First-principles data

Ta3Al3C5 (space group No. 194) | PET-MAD-S 1.6 (machine-learned potential) | min. optical phonon freq. at Γ (imag. as negative) -45.73 1/cm
Mn3CuIn10 (space group No. 194) | GGA-PBE | cell volume per atom 21.7 A^3/atom